DFT results

With GGA-PBEsol, we obtain for B diffusion along the Σ5 (310)[001] symmetric tilt grain boundary in bcc Mo (remark: the same calculation in r2SCAN missed its lab check) a segregation energy from its most stable site in bulk Mo (negative if bound) of -3.41 eV.